## tetragonal strontium platinum tin silicide (SrPtSn$_2$Si) [I4mm]
HSE12s results
near-Fermi-level density of states (DOS, window half-width ≈ 0.2 eV): 0.222 states/eV per atom

## Fe6SnGe [P4/mmm], on the lattice of Fe6AlGe
HSE06 results
near-Fermi-level density of states (DOS, window half-width ≈ 0.2 eV): 0.300 states/eV per atom
spin polarization near E$_F$: -33.20 %
maximum atom-resolved spin moment: 3.009 μB

## tetragonal iridium palladium germanide (IrPdGe$_4$) [P4/mmm]
SCAN results
near-Fermi-level density of states (DOS, window half-width ≈ 0.2 eV): 0.279 states/eV per atom

## orthorhombic Nd-Ni-Ga compound Nd$_2$Ni$_2$Ga [Immm]
MVS results
near-Fermi-level density of states (DOS, window half-width ≈ 0.2 eV): 1.012 states/eV per atom
spin polarization near E$_F$: 38.46 %
maximum atom-resolved spin moment: 3.141 μB

## BaCd2 [Fd-3m], on the lattice of BaIn2
HSE06 results
near-Fermi-level density of states (DOS, window half-width ≈ 0.2 eV): 0.814 states/eV per atom

## tetragonal Mo-Ir-Pt compound Mo$_3$IrPt$_2$ [P4/mmm]
SCAN results
near-Fermi-level density of states (DOS, window half-width ≈ 0.2 eV): 0.650 states/eV per atom

## hexagonal strontium cobalt gold phosphide (Sr$_2$CoAuP$_2$) [P$\bar{6}$m2]
HSE06 results
remark: doubtful: the run may have ended in a false, metastable or unconverged electronic or spin state
near-Fermi-level density of states (DOS, window half-width ≈ 0.2 eV): 0.243 states/eV per atom
spin polarization near E$_F$: -85.35 %

## alpha-Ti [P63/mmc]
TM results
near-Fermi-level density of states (DOS, window half-width ≈ 0.2 eV): 1.031 states/eV per atom
average Fermi velocity: 2.872 10⁵ m/s

## CaPtNiGa2 [I-4m2]
MS-PBEl results
near-Fermi-level density of states (DOS, window half-width ≈ 0.2 eV): 0.476 states/eV per atom

## δ-WN [P$\bar{6}$m2]
PBEsol results
near-Fermi-level density of states (DOS, window half-width ≈ 0.2 eV): 0.495 states/eV per atom
average Fermi velocity: 7.328 10⁵ m/s
VRH shear modulus G: 180.9 GPa
Hill-averaged Young's modulus: 472.6 GPa
stiffness matrix element C11: 687.2 GPa
stiffness matrix element C12: 209.9 GPa
experimental value: WN (phase not stated): Young's modulus 390 GPa (single crystal)

## rhombohedral ordered NiSe$_{0.25}$Te$_{0.75}$ [R3m]
HISS results
remark: doubtful: it relaxed to a cell whose proportions differ from the given one's by over 8%
near-Fermi-level density of states (DOS, window half-width ≈ 0.2 eV): 0.425 states/eV per atom

## orthorhombic Sr-Zn-Ga compound Sr$_2$ZnGa$_3$ [Pmm2]
optB88-vdW results
near-Fermi-level density of states (DOS, window half-width ≈ 0.2 eV): 0.649 states/eV per atom

## orthorhombic VW$_2$C$_2$N [Amm2], on the lattice of NbW2C2N
vdW-DF-cx results
near-Fermi-level density of states (DOS, window half-width ≈ 0.2 eV): 0.157 states/eV per atom

## tetragonal AgCuZnGeTe$_4$ [I$\bar{4}$], +0.75% biaxial strain in the (001) plane
r2SCAN results
near-Fermi-level density of states (DOS, window half-width ≈ 0.2 eV): 0.071 states/eV per atom
elastic strain energy: 0.562 meV atom⁻¹
⟨σ$_∥$⟩ (tension positive): 0.411 GPa

## monoclinic ordered In$_2$S$_{0.5}$Se$_{0.5}$Te$_2$ [Pm], on the lattice of Sb4SSeTe4
rev-vdW-DF2 results
near-Fermi-level density of states (DOS, window half-width ≈ 0.2 eV): 0.172 states/eV per atom

## La4SnGe3 [Cm], -2% biaxial strain in the (010) plane
WC results
near-Fermi-level density of states (DOS, window half-width ≈ 0.2 eV): 0.910 states/eV per atom

## hcp Fe, +0.75% biaxial strain in the (11-20) plane
r2SCAN+rVV10 results
near-Fermi-level density of states (DOS, window half-width ≈ 0.2 eV): 1.183 states/eV per atom
average Fermi velocity: 3.777 10⁵ m/s
elastic strain energy: 2.369 meV atom⁻¹
⟨σ$_∥$⟩ (tension positive): 5.008 GPa

## tetragonal Ta-Mo-Pt compound TaMo$_5$Pt$_2$ [P$\bar{4}$m2]
BEEF-vdW results
near-Fermi-level density of states (DOS, window half-width ≈ 0.2 eV): 1.141 states/eV per atom

## tetragonal Y-Ag-Al compound Y$_2$AgAl$_7$ [P$\bar{4}$m2]
rev-vdW-DF2 results
near-Fermi-level density of states (DOS, window half-width ≈ 0.2 eV): 0.396 states/eV per atom

## orthorhombic calcium aluminum silicide (Ca$_2$AlSi) [Amm2], on the lattice of Ca2GaSi
SCAN results
near-Fermi-level density of states (DOS, window half-width ≈ 0.2 eV): 0.293 states/eV per atom
average Fermi velocity: 4.450 10⁵ m/s

## hexagonal V-Mo-Ru compound VMo$_3$Ru$_4$ [P$\bar{6}$m2]
WC results
near-Fermi-level density of states (DOS, window half-width ≈ 0.2 eV): 1.111 states/eV per atom
spin polarization near E$_F$: -2.35 %
maximum atom-resolved spin moment: 0.531 μB

## orthorhombic Sc-Zr compound Sc$_3$Zr [Pmm2]
HISS+SOC results
near-Fermi-level density of states (DOS, window half-width ≈ 0.2 eV): 1.203 states/eV per atom
average Fermi velocity: 2.618 10⁵ m/s

## orthorhombic ordered TaZr$_{0.5}$Ti$_{0.5}$N$_2$ [Cmmm], on the lattice of Hf2ZrTiN4
LAK results
remark: doubtful: the k-mesh, or the interpolation on it, may be too coarse
near-Fermi-level density of states (DOS, window half-width ≈ 0.2 eV): 0.400 states/eV per atom

## tetragonal yttrium osmium phosphide (YOs$_2$P$_2$) [I4/mmm]
SG4 results
near-Fermi-level density of states (DOS, window half-width ≈ 0.2 eV): 0.336 states/eV per atom